Simulation summary

Compound; Space group; System; Theory; Result
rock salt LiH; -; +1.6% [111] uniaxial strain, lateral dimensions fixed; PBEsol; "energy relative to the unstrained cell 0.398 meV/atom; uniaxial stress, positive in tension 1.619 GPa"
Hg5S4Te; I-4m2; +1% biaxial strain in the (100) plane; MACE-MPA-0 (machine-learned potential); "energy relative to the unstrained cell 1.339 meV/atom; mean in-plane stress, positive in tension 0.738 GPa"
ordered MoS1.5Se0.5; P3m1; +1% [11-20] uniaxial strain, lateral dimensions fixed; LDA; "energy relative to the unstrained cell 1.263 meV/atom; uniaxial stress, positive in tension 2.273 GPa"
Ge5Si3; P3m1; -0.5% uniaxial strain along [11-20]; GFN1-xTB (tight binding); "energy relative to the unstrained cell 0.196 meV/atom; uniaxial stress, positive in tension -0.531 GPa"